trimolybdenum silicide in Pm3̄n, P at an interstitial site, most favorable site, P coordination: 1 Si + 3 Mo, host Si off-lattice by r²SCAN → P vibrational energy ħω (lowest of three modes, frozen host lattice) 42 meV, intermediate ħω of the three localized P modes in a rigid host lattice 42 meV, highest of the three localised-mode energies of phosphorus (frozen host) 72 meV